{"formula": "hydroxylated wurtzite ZnO(0001) (5.6 bridging OH/nm²)", "case": "surface Zn atom (bonded to 3 O, and to N of the adsorbate; 1.3 Å below the adsorbate-free surface's top heavy atom) beside intact adsorbed HNMe2, surface coverage 0.92 nm⁻²", "xc": "PBEsol ΔSCF on r²SCAN+rVV10 geometries", "remark": "the slab has an unscreened polarization field; the slab's own field lowers the top's lines by roughly 0.2 eV against the substrate's; a bond of the surface opens", "Zn 2p3/2 CLS relative to the substrate component [eV]": 0.16}